First-principles data

Q: What does HSE06 give for Ag on Al's site in YAG (Y3Al5O12) (Ia-3d) (on the 16a site with 6 O neighbours at a mean 1.92 Å)?
A: The minimum Ag–O interatomic distance in charge state -1 is 2.14 Å, the off-center displacement of Ag (charge state -1) is 0.00 Å, the minimum Ag–O interatomic distance in charge state -2 is 2.31 Å and the off-center displacement of Ag (charge state -2) is 0.01 Å.